DFT results

Task: estimate the DFT (PBEsol) result for MnReB8 [P2/m, no. 10].
Answer: mean atomic volume 7.7 Å^3/atom

Task: estimate the DD-RSH-CAM result for Mg2LaTaO6 [R-3, no. 148] (uniaxial [11-20] strain of +1%).
Answer: theoretical energy band gap 7.05 eV